Task: estimate the derived from DFT (r²SCAN) result for Bi₂Se₃O₁₀ in C2/c.
Answer: band gap of the r2SCAN starting point for G0W0 4.19 eV

Q: What does derived from DFT (r²SCAN) give for Sr₂P₂S₆ in P2₁/c?
A: The band gap of the r2SCAN starting point for G0W0 is 3.59 eV.

Q: What does DFT (r²SCAN) give for V₂NiTe₂O₁₀ in P1̄ (start: r²SCAN)?
A: The band gap of the r2SCAN starting point for G0W0 is 1.93 eV.

Task: estimate the derived from DFT (r²SCAN) result for pyrochlore-type scandium disilicate.
Answer: band gap of the r2SCAN starting point for G0W0 4.35 eV

Task: estimate the derived from DFT (r²SCAN) result for thortveitite-type indium germanate in C2/m.
Answer: band gap of the r2SCAN starting point for G0W0 2.71 eV

Task: estimate the derived from DFT (r²SCAN) result for Ga₃AgAs₂Se₂ in P4̄m2.
Answer: band gap of the r2SCAN starting point for G0W0 0.45 eV

Task: estimate the derived from DFT (r²SCAN) result for tetragonal ZrOS in P4/nmm.
Answer: band gap of the r2SCAN starting point for G0W0 1.19 eV

Q: What does derived from DFT (r²SCAN) give for K2HgSiTe4 in I-42m?
A: The band gap of the r2SCAN starting point for G0W0 is 0.99 eV.

Task: estimate the DFT (r²SCAN) result for Sr2NiWO6 in I4/m (start: r²SCAN).
Answer: band gap of the r2SCAN starting point for G0W0 2.75 eV

Task: estimate the DFT (r²SCAN) result for Ruddlesden-Popper Fe₂Sr₃O₆ (start: r²SCAN).
Answer: band gap of the r2SCAN starting point for G0W0 1.85 eV

Task: estimate the derived from DFT (r²SCAN) result for kesterite ZnAg₂GeS₄ in I4̄.
Answer: band gap of the r2SCAN starting point for G0W0 1.46 eV

Q: What does derived from DFT (r²SCAN) give for InAgSiSe₄ in I4̄?
A: The band gap of the r2SCAN starting point for G0W0 is 1.73 eV.

Task: estimate the derived from DFT (r²SCAN) result for Al₂InN₃ in Cmc2₁.
Answer: band gap of the r2SCAN starting point for G0W0 2.02 eV

Task: estimate the derived from DFT (r²SCAN) result for barium antimonate in P3̄1m.
Answer: band gap of the r2SCAN starting point for G0W0 3.79 eV

Q: What does derived from DFT (r²SCAN) give for holmium gallium garnet (Ho₃Ga₅O₁₂) (remark: 4f levels left out)?
A: The band gap of the r2SCAN starting point for G0W0 is 4.24 eV.

Q: What does derived from DFT (r²SCAN) give for Al₂CuAgS₄ in I4̄2m?
A: The band gap of the r2SCAN starting point for G0W0 is 1.82 eV.